Simulation summary

When a neutral Ge atom on Si's site in Si(001) surface with a 2×1 surface unit cell and Br termination (2.36 nm² simulation cell) is calculated with rev-vdW-DF2//r²SCAN+rVV10 (remark: r2SCAN+rVV10 missed its lab check), the E(top layer) − E(layer 9) is 0.16 eV, the ΔE_seg (L9 → L2), <0 favourable is -0.03 eV, the ΔE_seg (L9 → L3, trough site between dimer rows), <0 favourable is -0.03 eV, the E_seg, 9th → 3rd layer, under a dimer row (negative if favorable) is 0.01 eV, the segregation energy to the 4th atomic layer from the 9th, between the dimer rows (negative = energetically favored) is -0.04 eV and the segregation energy to the 4th atomic layer from the 9th, under a dimer row (negative = energetically favored) is 0.03 eV.